Computed values

Sr2(CN2)Cl2 (C2/m), Cl vacancy, in the growth that favours it most by r²SCAN with HSE06 band edges → formation energy with Fermi level in mid gap -0.33 eV